DFT results

a freestanding Hf0.5Zr0.5O2 membrane with (-101) faces and 8 cation layers, derived from the monoclinic P21/c polymorph (clean (1×2) slab, Hf planes alternating with Zr planes) was studied in r2SCAN+rVV10 (remark: not checked against measurements; the k-mesh can miss a band edge), where its electron affinity (EA) based on the bulk conduction band edge, averaged over the top and bottom surfaces equals 2.43 eV.
Within one-shot HSE06 on r2SCAN+rVV10 orbitals and geometries, a free-standing (110) film of 8 cation layers cut from monoclinic (P21/c) ZrO2 (with 1 HF taken up on each face per 39 Å² cell) (remark: not checked against measurements; sensitive to the arrangement of H; the k-mesh can miss a band edge) is found to have an electron affinity (EA) based on the bulk conduction band edge, averaged over the top and bottom surfaces of 3.07 eV.
Within r2SCAN+rVV10, a free-standing (110) film of 8 cation layers cut from polar orthorhombic (Pca21) HfO2 (polar axis c, with 1 × (O added as a peroxide) on each face per 36 Å² cell) (remark: not checked against measurements; the k-mesh can miss a band edge) is found to have a bulk-based electron affinity of the surface with the higher vacuum level of 3.55 eV and an electron affinity from the bulk CBM at the surface with the lower vacuum level of 1.72 eV.